Simulation summary

Ti2Lu2O5Se2 (space group I4/mmm, tetragonal), share: 14 / PBE0 with 14% exact exchange / PBE0 gap (14% EXX): 1.17 eV